DFT results

K$_2$Cs$_2$SSe (R3m, rhombohedral) | DFT (r2SCAN) | average electronic part of the relative permittivity: 3.158 | mean long-wavelength refractive index: 1.777 | optical anisotropy Δn (n$_e$ − n$_o$): 0.000
SnRaF6 (R-3, No. 148) | DFT (r2SCAN) | average electronic part of the relative permittivity: 2.325 | mean long-wavelength refractive index: 1.525 | optical anisotropy Δn (n$_e$ − n$_o$): 0.028
K$_3$BO$_3$ (P6$_3$/m, hexagonal), on the lattice of Tl3BO3 | DFT (r2SCAN) | average electronic part of the relative permittivity: 2.139 | mean long-wavelength refractive index: 1.462
thortveitite-type Sc$_2$Ge$_2$O$_7$ (C2/m, monoclinic) | EV93 | average electronic part of the relative permittivity: 3.680 | mean long-wavelength refractive index: 1.918 [expt.: refractive index = 1.847]